Computed values

Compound; Space group; System; Theory; Remark; Result
AlTi2C MAX phase; P6_3/mmc, #194; r2SCAN structure; LAK; -; "ρλ along the a axis at constant λ 12.3 ×10⁻¹⁶ Ω m²; ρλ along the c axis at constant λ 49.1 ×10⁻¹⁶ Ω m²; ρλ product (constant mean free path, from the direction-averaged conductivity) 16.4 ×10⁻¹⁶ Ω m²"
BaZnSi; P63/mmc; r2SCAN structure; DFT (r2SCAN); -; "ρλ along the a axis at constant λ 44.7 ×10⁻¹⁶ Ω m²; ρλ along the c axis at constant λ 112 ×10⁻¹⁶ Ω m²; ρλ product (constant mean free path, from the direction-averaged conductivity) 55.9 ×10⁻¹⁶ Ω m²"
orthorhombic Bi4Ba3Li4; Immm, #71; r2SCAN structure, axes a < b < c; r2SCAN with spin–orbit coupling; without dispersion, so weakly bound layers or chains may lie too far apart; "ρλ along the a axis at constant λ 83.8 ×10⁻¹⁶ Ω m²; (ρ₀λ)_b, constant mean free path 62.2 ×10⁻¹⁶ Ω m²; ρλ along the c axis at constant λ 256 ×10⁻¹⁶ Ω m²; ρλ product (constant mean free path, from the direction-averaged conductivity) 94.0 ×10⁻¹⁶ Ω m²"
michenerite (PdBiTe); -; r2SCAN structure; DFT-PBEsol; without dispersion, so weakly bound layers or chains may lie too far apart; ρ₀λ product (constant mean free path approximation) 20.7 ×10⁻¹⁶ Ω m²
hexagonal Be2Re; P6_3/mmc, #194; -; r2SCAN with spin–orbit coupling; not checked against measurements; "ρλ along the a axis at constant λ 11.4 ×10⁻¹⁶ Ω m²; ρλ along the c axis at constant λ 8.21 ×10⁻¹⁶ Ω m²; ρλ averaged over directions at constant λ 10.1 ×10⁻¹⁶ Ω m²"
tetragonal AgPd5P; P4/mmm, #123; r2SCAN structure; DFT-PBEsol; -; "ρλ along the a axis at constant λ 11.9 ×10⁻¹⁶ Ω m²; ρλ along the c axis at constant λ 13.4 ×10⁻¹⁶ Ω m²; ρλ product (constant mean free path, from the direction-averaged conductivity) 12.4 ×10⁻¹⁶ Ω m²"
SrMgPt; Pnma; r2SCAN structure, axes b < a < c; r2SCAN with spin–orbit coupling; -; "ρλ along the a axis at constant λ 28.5 ×10⁻¹⁶ Ω m²; (ρ₀λ)_b, constant mean free path 22.9 ×10⁻¹⁶ Ω m²; ρλ along the c axis at constant λ 27.1 ×10⁻¹⁶ Ω m²; ρλ product (constant mean free path, from the direction-averaged conductivity) 25.9 ×10⁻¹⁶ Ω m²"
orthorhombic Hg2K; Imma, #74; r2SCAN structure, axes a < b < c; DFT (r2SCAN); -; "ρλ along the a axis at constant λ 18.1 ×10⁻¹⁶ Ω m²; (ρ₀λ)_b, constant mean free path 15.7 ×10⁻¹⁶ Ω m²; ρλ along the c axis at constant λ 22.0 ×10⁻¹⁶ Ω m²; ρλ product (constant mean free path, from the direction-averaged conductivity) 18.3 ×10⁻¹⁶ Ω m²"
beta-ZrSi; Cmcm; -; DFT (r2SCAN); not checked against measurements; "ρλ along the a axis at constant λ 26.0 ×10⁻¹⁶ Ω m²; (ρ₀λ)_b, constant mean free path 23.6 ×10⁻¹⁶ Ω m²; ρλ along the c axis at constant λ 20.8 ×10⁻¹⁶ Ω m²; ρλ averaged over directions at constant λ 23.3 ×10⁻¹⁶ Ω m²"
delta-SnAu; P6_3/mmc, #194; -; DFT (r2SCAN); not checked against measurements; "ρλ along the a axis at constant λ 10.6 ×10⁻¹⁶ Ω m²; ρλ along the c axis at constant λ 12.2 ×10⁻¹⁶ Ω m²; ρλ averaged over directions at constant λ 11.1 ×10⁻¹⁶ Ω m²"
hexagonal AlNb4C3; P6_3/mmc, #194; r2SCAN structure; LAK; -; "ρλ along the a axis at constant λ 18.4 ×10⁻¹⁶ Ω m²; ρλ along the c axis at constant λ 36.1 ×10⁻¹⁶ Ω m²; ρλ product (constant mean free path, from the direction-averaged conductivity) 22.0 ×10⁻¹⁶ Ω m²"
cubic Zn2AuAg; Fm-3m, #225; -; TASK; not checked against measurements; ρ₀λ product (constant mean free path approximation) 8.59 ×10⁻¹⁶ Ω m²
tetragonal InPd5P; P4/mmm, #123; r2SCAN structure; LAK; -; "ρλ along the a axis at constant λ 34.9 ×10⁻¹⁶ Ω m²; ρλ along the c axis at constant λ 22.3 ×10⁻¹⁶ Ω m²; ρλ product (constant mean free path, from the direction-averaged conductivity) 29.3 ×10⁻¹⁶ Ω m²"
cubic CdAu3; Pm-3m, #221; -; DFT-PBEsol; not checked against measurements; ρ₀λ product (constant mean free path approximation) 8.85 ×10⁻¹⁶ Ω m²
C40 Sn2Hf; -; r2SCAN structure; r2SCAN with spin–orbit coupling; -; "ρλ along the a axis at constant λ 15.2 ×10⁻¹⁶ Ω m²; ρλ along the c axis at constant λ 19.2 ×10⁻¹⁶ Ω m²; ρλ product (constant mean free path, from the direction-averaged conductivity) 16.4 ×10⁻¹⁶ Ω m²"
MAX-phase GaV2C; -; r2SCAN structure; r2SCAN with spin–orbit coupling; -; "ρλ along the a axis at constant λ 9.92 ×10⁻¹⁶ Ω m²; ρλ along the c axis at constant λ 19.7 ×10⁻¹⁶ Ω m²; ρλ product (constant mean free path, from the direction-averaged conductivity) 11.9 ×10⁻¹⁶ Ω m²"
rhombohedral Rh3Te8; R-3, #148; r2SCAN structure; hybrid DFT (HSE06); without dispersion, so weakly bound layers or chains may lie too far apart; "ρλ along the a axis at constant λ 30.6 ×10⁻¹⁶ Ω m²; ρλ along the c axis at constant λ 101 ×10⁻¹⁶ Ω m²; ρλ product (constant mean free path, from the direction-averaged conductivity) 39.8 ×10⁻¹⁶ Ω m²"
orthorhombic VHfP; Pnma, #62; r2SCAN structure, axes b < a < c; DFT-PBEsol; -; "ρλ along the a axis at constant λ 17.4 ×10⁻¹⁶ Ω m²; (ρ₀λ)_b, constant mean free path 23.6 ×10⁻¹⁶ Ω m²; ρλ along the c axis at constant λ 18.8 ×10⁻¹⁶ Ω m²; ρλ product (constant mean free path, from the direction-averaged conductivity) 19.6 ×10⁻¹⁶ Ω m²"
β-Cu4Ti; -; r2SCAN structure, axes b < a < c; DFT-PBEsol; -; "ρλ along the a axis at constant λ 17.2 ×10⁻¹⁶ Ω m²; (ρ₀λ)_b, constant mean free path 12.8 ×10⁻¹⁶ Ω m²; ρλ along the c axis at constant λ 18.0 ×10⁻¹⁶ Ω m²; ρλ product (constant mean free path, from the direction-averaged conductivity) 15.6 ×10⁻¹⁶ Ω m²"
Ni2Ge; P63/mmc; r2SCAN structure; hybrid DFT (HSE06); the lattice has imaginary phonons at 295 K in one or more functionals; "ρλ along the a axis at constant λ 7.90 ×10⁻¹⁶ Ω m²; ρλ along the c axis at constant λ 9.70 ×10⁻¹⁶ Ω m²; ρλ product (constant mean free path, from the direction-averaged conductivity) 8.42 ×10⁻¹⁶ Ω m²"
monoclinic Ir4Si5; P2_1/m, #11; r2SCAN structure, axes b < a < c; hybrid DFT (HSE06); -; ρλ product (constant mean free path, from the direction-averaged conductivity) 29.6 ×10⁻¹⁶ Ω m²
cubic PbMgLi2; Fm-3m, #225; r2SCAN structure; LAK; -; ρ₀λ product (constant mean free path approximation) 17.7 ×10⁻¹⁶ Ω m²
D024 Pt3Zr; -; r2SCAN structure; DFT (r2SCAN); -; "ρλ along the a axis at constant λ 82.0 ×10⁻¹⁶ Ω m²; ρλ along the c axis at constant λ 39.9 ×10⁻¹⁶ Ω m²; ρλ product (constant mean free path, from the direction-averaged conductivity) 60.7 ×10⁻¹⁶ Ω m²"
orthorhombic Ru2BaGe2; Fddd, #70; r2SCAN structure, axes a < b < c; DFT-PBEsol; -; "ρλ along the a axis at constant λ 47.2 ×10⁻¹⁶ Ω m²; (ρ₀λ)_b, constant mean free path 36.0 ×10⁻¹⁶ Ω m²; ρλ along the c axis at constant λ 81.9 ×10⁻¹⁶ Ω m²; ρλ product (constant mean free path, from the direction-averaged conductivity) 49.0 ×10⁻¹⁶ Ω m²"